RuCo₃ (P6̄m2); rVV10; orbital moment m_orb of the most strongly magnetic element 0.083 Bohr magnetons